compound; symmetry; case; method; remark; defect formation energy [eV]
trigonal MgO2Zn; P3m1; neutral oxygen vacancy defect (Vac_O) (next to 3 Mg and 1 Zn), 36-atom cell, chemical potentials of the pure elements; DFT-PBE; -; 5.3
α-GaN; -; neutral interstitial hydrogen (H_i), in-plane strain: +2% biaxial, plane: (0001), cell size: 36 atoms, μ_Ga at the Ga-rich limit; DFT-PBEsol; -; 2.5
Ge3C; R3m; neutral Ge-on-C antisite, 28-atom cell, Ge-rich; DFT-PBEsol; -; 0.3
rhombohedral LuO2Rb; R-3m; neutral oxygen vacancy defect (Vac_O), 28-atom cell, chemical potentials of the pure elements; MACE-MPA-0 (machine-learned potential); -; 6.2
monoclinic AgCuNa2O4; Pm; neutral copper-on-silver antisite defect (Cu_Ag), biaxially strained by +0.5% in the (100) plane (ordered-cell indices), supercell of 32 atoms, chemical potentials of the pure elements; MACE-MPA-0 (machine-learned potential); -; -1.4
orthorhombic GeO4Si; C222_1; neutral oxygen vacancy defect (Vac_O) (site 1 of 2), 24-atom cell, chemical potentials of the pure elements; DFT-PBEsol; -; 3.8
orthorhombic AlO3Y; Imma; neutral aluminum-on-yttrium antisite defect (Al_Y), 40-atom cell, chemical potentials of the pure elements; DFT-PBEsol; -; 3.6
HfSn2S5Se; P3m1; neutral Hf-on-Sn antisite (next to 6 S), 36-atom cell, from the pure elements; r²SCAN+D3(BJ); -; -3.3
hexagonal InSc2; P6_3/mmc; neutral scandium vacancy defect (Vac_Sc) (14-fold site), in the scandium-rich limit, using a cell of 36 atoms; DFT-PBE; -; 1.3
L12 PtNi3; Pm-3m; neutral C interstitial, 32-atom cell, Ni-rich; DFT-r2SCAN; doubtful: it includes the strain energy of another functional's geometry; 0.7
rock-salt ZrN; Fm-3m; neutral Zr vacancy, 32-atom cell, N-rich; r²SCAN+SOC; doubtful: it includes the strain energy of another functional's geometry; -1.0
Zn4SeTe3; Amm2; neutral Te vacancy (site 2 of 2), 32-atom cell, from the pure elements; PET-OMat-S (machine-learned potential); -; 2.8
trigonal Cd3SSeTe; P3m1; neutral tellurium-on-sulfur antisite defect (Te_S), 24-atom cell, chemical potentials of the pure elements; PET-MAD-S 1.6 (machine-learned potential); -; 0.4
orthorhombic GeO4Pb; Cmmm; neutral oxygen vacancy defect (Vac_O) (3-fold site), 24-atom cell, chemical potentials of the pure elements; DFT-r2SCAN; doubtful: it includes the strain energy of another functional's geometry; 2.2
rhombohedral NiPtSn2Zr2; R3m; neutral tin vacancy defect (Vac_Sn) (10-fold site), 24-atom cell, chemical potentials of the pure elements; DFT-PBE; doubtful: it includes the strain energy of another functional's geometry; 4.5
orthorhombic HfN4Nb2Ti; Pmm2; neutral titanium vacancy defect (Vac_Ti), 32-atom cell, chemical potentials of the pure elements; DFT (LDA); doubtful: it includes the strain energy of another functional's geometry; 4.5
rhombohedral Cl2CuN2Rh2; R3m; neutral copper-on-rhodium antisite defect (Cu_Rh) (site 2 of 2), 28-atom cell, chemical potentials of the pure elements; PET-OMAD-S (machine-learned potential); -; 0.8
orthorhombic AlSb; Cmc2_1; neutral antimony interstitial (Sb_i), in-plane strain: +1.2% biaxial, plane: (11-20), cell size: 32 atoms, μ_Al at the Al-rich limit; PET-OMat-S (machine-learned potential); -; 2.6
B2 AlCo; Pm-3m; neutral cobalt-on-aluminum antisite defect (Co_Al), in the cobalt-rich limit, using a cell of 32 atoms; DFT (LDA); doubtful: it includes the strain energy of another functional's geometry; 0.8
orthorhombic Ge2O8SiW; Immm; neutral oxygen vacancy defect (Vac_O) (next to 2 Ge and 1 W), 24-atom cell, chemical potentials of the pure elements; DFT-PBEsol; doubtful: it includes the strain energy of another functional's geometry; 4.3
Be12Ta; C2/m; neutral Ta-on-Be antisite (14-fold site), 26-atom cell, Be-rich; revPBE; doubtful: it includes the strain energy of another functional's geometry; 3.6
GaAlS3; P-1; neutral Ga vacancy, 30-atom cell, from the pure elements; DFT-r2SCAN; doubtful: it includes the strain energy of another functional's geometry; 4.4
rhombohedral AlGaSb2; R3m; neutral antimony vacancy defect (Vac_Sb) (next to 3 Al and 1 Ga), 28-atom cell, chemical potentials of the pure elements; optB88-vdW; doubtful: it includes the strain energy of another functional's geometry; 2.5
tetragonal IKO4; I4_1/a; neutral potassium vacancy defect (Vac_K), 24-atom cell, chemical potentials of the pure elements; revPBE+D3(BJ); doubtful: it includes the strain energy of another functional's geometry; 6.7